We ran r2SCAN-D4//PBE0-D3(BJ) on the gas-phase reaction TaF4(NHtBu) → TaF4(NH2) + Me2C=CH2 (remark: not checked against measurements) and found that its single-step enthalpy barrier at 298 K is 209.3 kJ/mol.